First-principles data

PBEsol on r2SCAN geometries gives the recoil ejection of AlCl from the surface of initially clean Al(110) with 13.3 Cl atoms added per nm² (kick along the outward normal to the group fragment of 1 Al and 1 Cl as a whole with ligands that it shared with its neighbours, which has 6 Al-Al and 1 Cl-Al bonds to the surface and whose Al lies 5.69 Å below the highest atom, 0.90 nm² cell at 0 K) (remark: the same calculation in r2SCAN missed its lab check on differences between elements' cohesive energies) a frozen-atom removal energy (to take neutral fragment of 1 Al and 1 Cl far away with every atom frozen) of 4.02 eV.
HSE06 on r2SCAN geometries predicts that the recoil ejection of HfCl from the surface of m-HfO$_2$($\bar{1}$11) (bare, then O exchanged for 2 Cl, 3.1/nm²) (kick along the outward normal to the group HfCl as a whole with ligands that it shared with its neighbours, which has 4 Hf-O, 1 Hf-Cl and 1 Cl-Hf bonds to the surface and whose Hf lies 2.33 Å below the highest atom, 1.31 nm² cell at 0 K) (remark: not checked against measurements) has a frozen-fragment dissociation energy for loss of neutral HfCl of 19.66 eV.